Calculated properties

alpha-Al2O3 [R-3c], C on O's site next to interstitial H, charge +3, atom: Al with 5 O at 1.79 to 1.92 Å and 1 H at 1.82 Å, 1.8 Å from the defect; HSE06 ΔSCF on r²SCAN geometries (remark: such values missed their lab check, which had only other elements); E_B(Al 2p) − E_B(Al 2p, perfect crystal) 1.49 eV